molybdenum disilicide/cadmium selenide (0001̄) contact
functional: r2SCAN
interface energy: 1.67 J/m²

cubic copper(I) iodide (110)/cubic indium arsenide (110)
functional: r2SCAN+rVV10 with HSE06 band edges
valence offset (film less substrate): -0.258 eV
conduction offset (film less substrate): 2.01 eV